Calculated properties

According to r²SCAN, tetragonal Mn5Si2 in P4_12_12 has a vibrational Helmholtz free energy at 50 K of 42 meV atom⁻¹, a vibrational Helmholtz free energy at 100 K of 40 meV atom⁻¹, a vibrational Helmholtz free energy at 200 K of 28 meV atom⁻¹, a vibrational Helmholtz free energy at 298 K of 5 meV atom⁻¹, a vibrational Helmholtz free energy at 600 K of -104 meV atom⁻¹ and a vibrational Helmholtz free energy at 1000 K of -308 meV atom⁻¹.
At the r²SCAN+U+rVV10 level, CrBr3 in R-3 shows a vibrational Helmholtz free energy at 50 K of 28 meV atom⁻¹, a vibrational Helmholtz free energy at 100 K of 23 meV atom⁻¹, a vibrational Helmholtz free energy at 200 K of 0.0 meV atom⁻¹, a vibrational Helmholtz free energy at 298 K of -33 meV atom⁻¹, a vibrational Helmholtz free energy at 600 K of -178 meV atom⁻¹ and a vibrational Helmholtz free energy at 1000 K of -430 meV atom⁻¹.
At the r²SCAN level, Ba3La2(CO3)5F2 in C2/m shows a vibrational Helmholtz free energy at 50 K of 92 meV atom⁻¹, a vibrational Helmholtz free energy at 100 K of 90 meV atom⁻¹, a vibrational Helmholtz free energy at 200 K of 78 meV atom⁻¹, a vibrational Helmholtz free energy at 298 K of 59 meV atom⁻¹, a vibrational Helmholtz free energy at 600 K of -30 meV atom⁻¹ and a vibrational Helmholtz free energy at 1000 K of -199 meV atom⁻¹.
At the r²SCAN level, Na2MnTiS4 in P2/m shows a vibrational Helmholtz free energy at 50 K of 35 meV atom⁻¹, a vibrational Helmholtz free energy at 100 K of 33 meV atom⁻¹, a vibrational Helmholtz free energy at 200 K of 17 meV atom⁻¹, a vibrational Helmholtz free energy at 298 K of -9 meV atom⁻¹, a vibrational Helmholtz free energy at 600 K of -130 meV atom⁻¹ and a vibrational Helmholtz free energy at 1000 K of -351 meV atom⁻¹.
At the r²SCAN+U level, rhombohedral NiBiO3 in R3 shows a vibrational Helmholtz free energy at 50 K of 55 meV atom⁻¹, a vibrational Helmholtz free energy at 100 K of 53 meV atom⁻¹, a vibrational Helmholtz free energy at 200 K of 42 meV atom⁻¹, a vibrational Helmholtz free energy at 298 K of 23 meV atom⁻¹, a vibrational Helmholtz free energy at 600 K of -74 meV atom⁻¹ and a vibrational Helmholtz free energy at 1000 K of -259 meV atom⁻¹.
At the r²SCAN level, La3LuBeS7 in P63 shows a vibrational Helmholtz free energy at 50 K of 37 meV atom⁻¹, a vibrational Helmholtz free energy at 100 K of 33 meV atom⁻¹, a vibrational Helmholtz free energy at 200 K of 16 meV atom⁻¹, a vibrational Helmholtz free energy at 298 K of -12 meV atom⁻¹, a vibrational Helmholtz free energy at 600 K of -138 meV atom⁻¹ and a vibrational Helmholtz free energy at 1000 K of -363 meV atom⁻¹.
According to r²SCAN+rVV10, orthorhombic VF5 in P2_12_12_1 has a vibrational Helmholtz free energy at 50 K of 63 meV atom⁻¹, a vibrational Helmholtz free energy at 100 K of 61 meV atom⁻¹, a vibrational Helmholtz free energy at 200 K of 48 meV atom⁻¹, a vibrational Helmholtz free energy at 298 K of 28 meV atom⁻¹, a vibrational Helmholtz free energy at 600 K of -71 meV atom⁻¹ and a vibrational Helmholtz free energy at 1000 K of -257 meV atom⁻¹.
According to r²SCAN+rVV10, monoclinic ZrTe3 in P2_1/m has a vibrational Helmholtz free energy at 50 K of 21 meV atom⁻¹, a vibrational Helmholtz free energy at 100 K of 14 meV atom⁻¹, a vibrational Helmholtz free energy at 200 K of -12 meV atom⁻¹, a vibrational Helmholtz free energy at 298 K of -51 meV atom⁻¹, a vibrational Helmholtz free energy at 600 K of -212 meV atom⁻¹ and a vibrational Helmholtz free energy at 1000 K of -487 meV atom⁻¹.
At the r²SCAN level, zinc-blende AlAs in F-43m shows a vibrational Helmholtz free energy at 50 K of 44 meV atom⁻¹, a vibrational Helmholtz free energy at 100 K of 42 meV atom⁻¹, a vibrational Helmholtz free energy at 200 K of 28 meV atom⁻¹, a vibrational Helmholtz free energy at 298 K of 5 meV atom⁻¹, a vibrational Helmholtz free energy at 600 K of -106 meV atom⁻¹ and a vibrational Helmholtz free energy at 1000 K of -311 meV atom⁻¹.
According to r²SCAN+rVV10, Ba3NbAs3O in Pnma has a vibrational Helmholtz free energy at 50 K of 29 meV atom⁻¹, a vibrational Helmholtz free energy at 100 K of 23 meV atom⁻¹, a vibrational Helmholtz free energy at 200 K of -1 meV atom⁻¹, a vibrational Helmholtz free energy at 298 K of -36 meV atom⁻¹, a vibrational Helmholtz free energy at 600 K of -186 meV atom⁻¹ and a vibrational Helmholtz free energy at 1000 K of -443 meV atom⁻¹.
At the r²SCAN+rVV10 level, rhombohedral ScLiCs2Cl6 in R-3m shows a vibrational Helmholtz free energy at 50 K of 27 meV atom⁻¹, a vibrational Helmholtz free energy at 100 K of 21 meV atom⁻¹, a vibrational Helmholtz free energy at 200 K of -3 meV atom⁻¹, a vibrational Helmholtz free energy at 298 K of -37 meV atom⁻¹, a vibrational Helmholtz free energy at 600 K of -187 meV atom⁻¹ and a vibrational Helmholtz free energy at 1000 K of -445 meV atom⁻¹.
According to r²SCAN, triclinic VPb2O2F5 in P-1 has a vibrational Helmholtz free energy at 50 K of 48 meV atom⁻¹, a vibrational Helmholtz free energy at 100 K of 45 meV atom⁻¹, a vibrational Helmholtz free energy at 200 K of 28 meV atom⁻¹, a vibrational Helmholtz free energy at 298 K of 2 meV atom⁻¹, a vibrational Helmholtz free energy at 600 K of -116 meV atom⁻¹ and a vibrational Helmholtz free energy at 1000 K of -330 meV atom⁻¹.
According to r²SCAN, rhombohedral CdMgO2 in R-3m has a vibrational Helmholtz free energy at 50 K of 56 meV atom⁻¹, a vibrational Helmholtz free energy at 100 K of 54 meV atom⁻¹, a vibrational Helmholtz free energy at 200 K of 45 meV atom⁻¹, a vibrational Helmholtz free energy at 298 K of 27 meV atom⁻¹, a vibrational Helmholtz free energy at 600 K of -66 meV atom⁻¹ and a vibrational Helmholtz free energy at 1000 K of -246 meV atom⁻¹.
According to r²SCAN+rVV10, BeTe in R-3m has a vibrational Helmholtz free energy at 50 K of 47 meV atom⁻¹, a vibrational Helmholtz free energy at 100 K of 43 meV atom⁻¹, a vibrational Helmholtz free energy at 200 K of 26 meV atom⁻¹, a vibrational Helmholtz free energy at 298 K of 1 meV atom⁻¹, a vibrational Helmholtz free energy at 600 K of -118 meV atom⁻¹ and a vibrational Helmholtz free energy at 1000 K of -332 meV atom⁻¹.
At the r²SCAN level, lanarkite-type MoPb2O5 shows a vibrational Helmholtz free energy at 50 K of 54 meV atom⁻¹, a vibrational Helmholtz free energy at 100 K of 49 meV atom⁻¹, a vibrational Helmholtz free energy at 200 K of 31 meV atom⁻¹, a vibrational Helmholtz free energy at 298 K of 3 meV atom⁻¹, a vibrational Helmholtz free energy at 600 K of -118 meV atom⁻¹ and a vibrational Helmholtz free energy at 1000 K of -335 meV atom⁻¹.
At the r²SCAN+rVV10 level, rhombohedral K2IBr in R-3m shows a vibrational Helmholtz free energy at 50 K of 14 meV atom⁻¹, a vibrational Helmholtz free energy at 100 K of 5 meV atom⁻¹, a vibrational Helmholtz free energy at 200 K of -28 meV atom⁻¹, a vibrational Helmholtz free energy at 298 K of -73 meV atom⁻¹, a vibrational Helmholtz free energy at 600 K of -257 meV atom⁻¹ and a vibrational Helmholtz free energy at 1000 K of -560 meV atom⁻¹.